With PBEsol, we obtain for Fe5Ir [#123] a room-temperature resistivity of 20.0 uOhm cm.

With r2SCAN, we obtain for alpha-MgH2 [P42/mnm] a 1D u_rms(Mg) at 298 K of 0.096 angstrom and a 1D u_rms(H) at 298 K of 0.154 angstrom.

With r2SCAN, we obtain for SrMg2O3 [#71] a static k value of 14.1.

Calculations on AgCuHgGeSe4 [#82] with r2SCAN+rVV10 yield a wavenumber shift per unit pressure of the highest-lying mode of 5.9 cm-1/GPa, a mode Grüneisen parameter γ(ω_max) of 1.36, a γ_min for phonon modes with ω ≥ 50 cm-1 of 0.1 and a bulk modulus (K) of 62 GPa.

With HSE06 + SOC, we obtain for ZnSiAsP [Cc] an electrical conductivity per relaxation time σ/τ of the undoped material in its most conductive direction at 900 K of 0.00011 ×10¹⁸ per Ω m s, an undoped electrical conductivity over relaxation time along the second principal axis at 900 K of 9.8e-05 ×10¹⁸ per Ω m s and a smallest eigenvalue of the σ/τ tensor at zero doping and 900 K of 8.8e-05 ×10¹⁸ per Ω m s.

With r2SCAN+U, we obtain for Ruddlesden–Popper Sr4Cr3O10 a wavenumber shift per unit pressure of the highest-lying mode of 4.0 cm-1/GPa, a mode Grüneisen parameter γ(ω_max) of 1.01, a γ_min for phonon modes with ω ≥ 50 cm-1 of 0.68 and a bulk modulus (K) of 158 GPa.

With r2SCAN and r2SCAN+rVV10, we obtain for TlYSe2 [#166] a high-frequency dielectric constant of 7.36, an ionic part of the relative permittivity of 12.9, an optical index n of 2.71, a n_max − n_min of 0.134, a sub-gap reflectivity R of 0.213 and an electronic polarizability of 18.5 Å³ per formula unit.

Calculations on ordered RuAs0.5P1.5 [#6] with r2SCAN (remark: signs depend on the cell's orientation) yield a piezoelectric polarisation per unit strain, e11 of -0.09 C/m2, a piezoelectric polarisation per unit strain, e12 of 0.05 C/m2, a piezoelectric polarisation per unit strain, e13 of 0.03 C/m2, a piezoelectric polarisation per unit strain, e15 of 0.02 C/m2, a piezoelectric polarisation per unit strain, e24 of -0.05 C/m2 and a piezoelectric polarisation per unit strain, e26 of -0.11 C/m2.